formula; symmetry; theory; remark; enthalpy of formation [eV per atom]
Cu7AgO4; #166; MACE-MPA-0 (machine-learned potential); doubtful: it relaxed to a cell whose proportions differ from the given one's by over 8%; -0.4